the product complex of the gas-phase ligand exchange Co(CH2CHCH2)(CO)3 + Al(C2H5)3 → Co(C2H5)(CO)3 + Al(CH2CHCH2)(C2H5)2, singlet | ωB97X-D3(BJ) | r(Co–C) of the scissile bond: 2.08 Å | Mayer bond order of the reaction's scissile Co–C bond: 0.80 | r(Al–C) of the scissile bond: 2.94 Å | Mayer bond order of the reaction's scissile Al–C bond: 0.11 | r(Co–C) for the bond made in the reaction: 2.04 Å | Co–C Mayer BO (bond made in the reaction): 0.81
intermediate of the gas-phase reaction CoCp(CO)2 + SiF(OSiH3)3 → CoF(CO)2 + Si(OSiH3)3(cyclo[CHCHCHCHCH]), singlet, with both the old and the new bonds; second reactant: a molecular model of a fluoride; surface modeled: silica | ωB97X-D3(BJ) | r(Co–C) of the scissile bond: 2.04 Å | Mayer bond order of the reaction's scissile Co–C bond: 2.35 | r(Si–F) of the scissile bond: 1.88 Å | Mayer bond order of the reaction's scissile Si–F bond: 0.54 | r(Co–F) for the bond made in the reaction: 2.02 Å | Co–F Mayer BO (bond made in the reaction): 0.35